DFT results

ordered Ga$_{0.5}$Al$_{0.5}$IrTe$_4$ (P2)
functional: r²SCAN+D4
atomic volume: 25.6 A^3/atom

Nb$_2$Au$_2$C (P$\bar{3}$m1)
functional: r²SCAN
atomic volume: 15.7 A^3/atom

BaBi$_2$Ru$_8$O$_{24}$ (P2$_1$/m)
functional: r²SCAN+rVV10
atomic volume: 13.4 A^3/atom

V$_2$B$_5$ (C2/m), spin polarisation off
functional: r²SCAN
atomic volume: 7.6 A^3/atom

GeWSiN4 (R3m)
functional: r²SCAN
atomic volume: 11.1 A^3/atom

nickel selenite (Pnma)
functional: r²SCAN+rVV10
atomic volume: 10.7 A^3/atom

NaTl$_3$Cr$_2$V$_2$Cl$_{12}$ (P1)
functional: r²SCAN
atomic volume: 25.8 A^3/atom

LiAl5Te4 (I-4)
functional: r²SCAN+rVV10
atomic volume: 29.4 A^3/atom